DFT results

| crystal | symmetry | functional | calculated VBM–CBM gap [eV] |
|---|---|---|---|
| ZnGa$_{2}$O$_{4}$ | #148 | HSE06 hybrid DFT | 4.06 |